{"compound": "amorphous mixed oxide of indium, gallium and zinc in the atomic proportions 2:1:3", "system": "Zn atom (bonded to 5 O; to 4 O without the defect; 2.30 Å from the defect) at interstitial H (charge -1; as a hydroxyl; nearest metals Zn at 2.3 Å, Zn at 2.4 Å, Ga at 2.7 Å, Zn at 2.9 Å and Ga at 3.0 Å)", "method": "DFT (r2SCAN)", "remark": "not checked against measurements; a learned potential made the glass; it may ionize in a larger cell; metals trap two of the electrons, and in HSE06 such forms are almost never as stable as charge +1; without the cell's charged background, about 0.2 eV higher per unit of positive charge; with the core hole its sign may differ", "initial-state zinc 1s core-electron binding energy minus its mean value in the film without defects [eV]": -0.35, "defect-induced initial-state shift in the Zn 1s binding energy of the same atom [eV]": -0.82}
{"compound": "a-Ga-Zn-O (cation ratio Ga:Zn = 1:5)", "system": "Zn atom (bonded to 3 O; to 4 O without the defect; 3.14 Å from the defect) at an O vacancy holding one H (charge -1; as H on metal; the missing O was bonded to 1 Ga and 2 Zn; nearest metals Ga at 1.5 Å, Zn at 1.5 Å, Zn at 1.9 Å, Zn at 3.1 Å and Zn at 3.2 Å)", "method": "DFT (r2SCAN)", "remark": "not checked against measurements; a learned potential made the glass; it may ionize in a larger cell; metals trap two of the electrons, and in HSE06 such forms are almost never as stable as charge +1; without the cell's charged background, about 0.2 eV higher per unit of positive charge; with the core hole its sign may differ", "initial-state zinc 1s core-electron binding energy minus its mean value in the film without defects [eV]": 0.84, "defect-induced initial-state shift in the Zn 1s binding energy of the same atom [eV]": 0.52}
{"compound": "amorphous mixed oxide of indium, gallium and zinc in the atomic proportions 1:3:6", "system": "Zn atom (bonded to 4 O; to 5 O without the defect; 3.13 Å from the defect) at interstitial H (charge +1; as a hydroxyl; nearest metals Ga at 2.4 Å, Zn at 2.6 Å, Zn at 2.6 Å, Ga at 2.8 Å and Zn at 3.1 Å)", "method": "DFT (r2SCAN)", "remark": "not checked against measurements; a learned potential made the glass; without the cell's charged background, about 0.2 eV higher per unit of positive charge; with the core hole its sign may differ", "initial-state zinc 1s core-electron binding energy minus its mean value in the film without defects [eV]": 0.32, "defect-induced initial-state shift in the Zn 1s binding energy of the same atom [eV]": 0.21}
{"compound": "a-In-Zn-O (cation ratio In:Zn = 1:3)", "system": "Zn atom (bonded to 3 O; 3.85 Å from the defect) at interstitial H (charge -1; as H on metal; nearest metals Zn at 1.6 Å, In at 1.9 Å, Zn at 2.4 Å, Zn at 3.1 Å and Zn at 3.4 Å)", "method": "DFT (r2SCAN)", "remark": "not checked against measurements; a learned potential made the glass; usually not the lowest form at this charge; without the cell's charged background, about 0.2 eV higher per unit of positive charge; with the core hole its sign may differ", "initial-state zinc 1s core-electron binding energy minus its mean value in the film without defects [eV]": 0.97, "defect-induced initial-state shift in the Zn 1s binding energy of the same atom [eV]": 0.06}
{"compound": "a-In-Zn-O (cation ratio In:Zn = 1:5)", "system": "Zn atom (bonded to 3 O and 1 H; to 4 O without the defect; 2.09 Å from the defect) at an O vacancy holding one H (charge +1; as H on metal; the missing O was bonded to 4 Zn; nearest metals Zn at 1.9 Å, Zn at 2.0 Å, Zn at 2.1 Å, Zn at 2.1 Å and Zn at 3.5 Å)", "method": "DFT (r2SCAN)", "remark": "not checked against measurements; a learned potential made the glass; without the cell's charged background, about 0.2 eV higher per unit of positive charge; with the core hole its sign may differ", "initial-state zinc 1s core-electron binding energy minus its mean value in the film without defects [eV]": 0.96, "defect-induced initial-state shift in the Zn 1s binding energy of the same atom [eV]": 0.86}
{"compound": "a-Ga-Zn-O (cation ratio Ga:Zn = 1:2)", "system": "Zn atom (bonded to 4 O; 3.88 Å from the defect) at an O vacancy holding one H (charge -1; as H on metal; the missing O was bonded to 1 Ga and 3 Zn; nearest metals Zn at 1.8 Å, Zn at 1.9 Å, Ga at 2.3 Å, Zn at 2.4 Å and Zn at 3.3 Å)", "method": "DFT (r2SCAN)", "remark": "not checked against measurements; a learned potential made the glass; metals trap two of the electrons, and in HSE06 such forms are almost never as stable as charge +1; includes a lasting rearrangement of the glass; without the cell's charged background, about 0.2 eV higher per unit of positive charge; with the core hole its sign may differ", "initial-state zinc 1s core-electron binding energy minus its mean value in the film without defects [eV]": -0.10, "defect-induced initial-state shift in the Zn 1s binding energy of the same atom [eV]": 0.00}
{"compound": "a-In-Zn-O (cation ratio In:Zn = 1:2)", "system": "Zn atom (bonded to 3 O; to 4 O without the defect; 2.47 Å from the defect) at an O vacancy (charge +2; the missing O was bonded to 1 In and 3 Zn; nearest metals Zn at 1.8 Å, In at 2.5 Å, Zn at 2.5 Å, Zn at 2.6 Å and In at 3.3 Å)", "method": "DFT (r2SCAN)", "remark": "not checked against measurements; a learned potential made the glass; includes a lasting rearrangement of the glass; without the cell's charged background, about 0.2 eV higher per unit of positive charge; with the core hole its sign may differ", "initial-state zinc 1s core-electron binding energy minus its mean value in the film without defects [eV]": 0.92, "defect-induced initial-state shift in the Zn 1s binding energy of the same atom [eV]": 0.65}